Computed values

| compound | case | theory | remark | ΔE$_{rxn}$ (species adsorbed separately) [eV] |
|---|---|---|---|---|
| H$_2$O$_2$* → 2 OH* on CH$_2$CHCH$_2$-precovered Rh(111) (3.0 CH$_2$CHCH$_2$/nm²) | 1.01 nm² surface supercell | rev-vdW-DF2 | not checked against measurements | -2.75 |